Simulation summary

| crystal | space group | method | enthalpy of formation [eV/atom] |
|---|---|---|---|
| InAl2P2As | Cm | r2SCAN meta-GGA | -0.59 |
| CaRuIrSi2 | I-4m2 | r2SCAN+SOC | -0.92 |